Simulation summary

* 2H-WS$_{2}$, bismuth-for-sulfur substitution (BiS): r2SCAN+rVV10 with HSE06 band edges (remark: this method missed its lab check on levels) zero phonon line (electron capture at charge 0) 1.28 eV, relaxation energy (electron capture at charge 0) 0.08 eV, emission width at 300 K (electron capture at charge 0) 0.15 eV